DFT results

| crystal | symmetry | method | result |
|---|---|---|---|
| TbPt4In | F-43m | DFT (r2SCAN) | bare conduction-electron plasma energy E_p 3.68 eV; lowest plasmon frequency 13.08 eV; solar energy absorption of an opaque layer 42 %; light transmittance τ_v of a 10 nm layer 15 %; mean imaginary part of the interband dielectric function from 800 to 2500 nm 38 |
| RhRuLu2 | Fm-3m | DFT (r2SCAN) | bare conduction-electron plasma energy E_p 6.26 eV; lowest plasmon frequency 11.58 eV; plasmonic quality factor −ε_1/ε_2 at 633 nm 0.54; solar energy absorption of an opaque layer 40 %; light transmittance τ_v of a 10 nm layer 45 %; mean imaginary part of the interband dielectric function from 800 to 2500 nm 23 |
| ordered Ta1.5Nb0.5Co | Fmm2 | DFT (r2SCAN) | bare conduction-electron plasma energy E_p 3.57 eV; lowest principal unscreened plasma frequency 3.47 eV; lowest plasmon frequency 20.62 eV; plasmonic quality factor −ε_1/ε_2 at 633 nm 0.06; solar energy absorption of an opaque layer 37 %; light transmittance τ_v of a 10 nm layer 16 % |
| Co3Ta | R-3m | DFT (r2SCAN) | bare conduction-electron plasma energy E_p 2.87 eV; lowest principal unscreened plasma frequency 2.67 eV; lowest plasmon frequency 10.91 eV; solar energy absorption of an opaque layer 41 %; light transmittance τ_v of a 10 nm layer 10 %; spectral width of the hyperbolic regime 0.00 eV |
| Pd15Zn4Sb | P4/mmm | DFT (r2SCAN) | bare conduction-electron plasma energy E_p 3.86 eV; lowest principal unscreened plasma frequency 3.41 eV; plasmonic quality factor −ε_1/ε_2 at 633 nm 0.33; solar energy absorption of an opaque layer 33 %; light transmittance τ_v of a 10 nm layer 21 %; spectral width of the hyperbolic regime 0.00 eV |
| ZnPt3B | R-3m | DFT (r2SCAN) | bare conduction-electron plasma energy E_p 3.59 eV; lowest principal unscreened plasma frequency 2.90 eV; lowest plasmon frequency 19.52 eV; solar energy absorption of an opaque layer 40 %; light transmittance τ_v of a 10 nm layer 19 %; spectral width of the hyperbolic regime 0.00 eV |
| WV3Hf2 | R-3m | DFT (r2SCAN) | bare conduction-electron plasma energy E_p 3.51 eV; lowest principal unscreened plasma frequency 3.39 eV; lowest plasmon frequency 19.61 eV; solar energy absorption of an opaque layer 38 %; light transmittance τ_v of a 10 nm layer 12 %; spectral width of the hyperbolic regime 0.00 eV |
| Pd3MgB | C2 | DFT (r2SCAN) | bare conduction-electron plasma energy E_p 3.59 eV; lowest principal unscreened plasma frequency 3.06 eV; plasmonic quality factor −ε_1/ε_2 at 633 nm 0.25; solar energy absorption of an opaque layer 41 %; light transmittance τ_v of a 10 nm layer 27 %; spectral width of the hyperbolic regime 0.00 eV |
| Ca2AgZn7 | P-4m2 | DFT (r2SCAN) | bare conduction-electron plasma energy E_p 6.42 eV; lowest principal unscreened plasma frequency 5.64 eV; lowest plasmon frequency 10.77 eV; plasmonic quality factor −ε_1/ε_2 at 633 nm 2.2; solar energy absorption of an opaque layer 20 %; light transmittance τ_v of a 10 nm layer 37 % |
| Hf4C2TeS | P-6m2 | DFT (r2SCAN) | bare conduction-electron plasma energy E_p 3.10 eV; lowest principal unscreened plasma frequency 2.29 eV; lowest plasmon frequency 20.10 eV; plasmonic quality factor −ε_1/ε_2 at 633 nm 0.18; solar energy absorption of an opaque layer 48 %; light transmittance τ_v of a 10 nm layer 38 % |
| InZn3Ba2 | Fmmm | DFT (r2SCAN) | bare conduction-electron plasma energy E_p 3.30 eV; lowest principal unscreened plasma frequency 2.62 eV; lowest plasmon frequency 9.36 eV; plasmonic quality factor −ε_1/ε_2 at 633 nm 1.0; solar energy absorption of an opaque layer 40 %; light transmittance τ_v of a 10 nm layer 58 % |
| MoW2Nb3 | Imma | DFT (r2SCAN) | bare conduction-electron plasma energy E_p 7.76 eV; lowest principal unscreened plasma frequency 7.32 eV; lowest plasmon frequency 12.10 eV; plasmonic quality factor −ε_1/ε_2 at 633 nm 0.22; solar energy absorption of an opaque layer 33 %; light transmittance τ_v of a 10 nm layer 21 % |